DFT results

Calculations on ZnAg2AsSe2S2 [C2] with BEEF-vdW yield a calculated energy band gap of 0.00 eV.

Calculations on the (001) surface of Ag2Zn8Ga [C2/m] (19.0 Å film) with GGA-PBEsol yield a surface energy σ of 1.05 J m-2.